Fe2WO6 in Pbcn, at 300 K
functional: r2SCAN+U
frequency at 50% cumulative lattice thermal conductivity for 100 nm grains: 78 1/cm
frequency at 90% cumulative lattice thermal conductivity for 100 nm grains: 248 1/cm